First-principles data

At the DFT-r2SCAN level, the recoil ejection of HfF from the surface of hydroxylated monoclinic HfO2(001), with 7.6 bridging OH per nm², then modified (added HF: 0.9 per nm²) (surface-normal impulse toward the vacuum on all of HfF, linked to the slab by 6 Hf–O bonds, its Hf located 1.90 Å below the uppermost atom, 1.06 nm² cell at 0 K) (remark: not checked against measurements) shows a neutral HfF removal energy at frozen geometry of 20.68 eV.